DFT results

compound & space group & case & functional & remark & surface energy σ [J m-2] \\
\hline
AgCu2PSe4 & I-4, tetragonal & (213) surface & r2SCAN+rVV10 & may be polar & 0.48 \\